r²SCAN gives CaPd2O5 (space group P-1) a cell volume per atom of 13 Å3/atom. r²SCAN predicts that monoclinic Hf₄InN (space group P2/m) has a cell volume per atom of 19 Å3/atom. r2SCAN+rVV10 gives monoclinic ZnInAlSnN₄ (space group P2₁) a cell volume per atom of 13 Å3/atom. r2SCAN+U gives orthorhombic LiFeCrO₄ (space group Pnma) a cell volume per atom of 10 Å3/atom. r²SCAN gives tetragonal BiCuCl₄ (space group I4₁/a) a cell volume per atom of 23 Å3/atom. r²SCAN gives orthorhombic Mo₂MnC₂ (space group Cmcm) a cell volume per atom of 11 Å3/atom. r²SCAN predicts that C14 Laves phase Mg₂Cu₃Si has a cell volume per atom of 14 Å3/atom. r²SCAN gives trigonal Ba₂SrNiNb₂O₉ (space group P3̄m1) a cell volume per atom of 13 Å3/atom. r²SCAN predicts that hexagonal AlP (space group P6cc) has a cell volume per atom of 25 Å3/atom. r2SCAN+rVV10 predicts that orthorhombic ordered In₀.₂₅Ga₀.₇₅Sb₀.₇₅As₀.₂₅ (space group Pmn2₁) has a cell volume per atom of 28 Å3/atom. r²SCAN predicts that triclinic AgZn₃GaS₅ (space group P1) has a cell volume per atom of 20 Å3/atom. r²SCAN predicts that YZr8N9 (space group I4/mmm) has a cell volume per atom of 12 Å3/atom.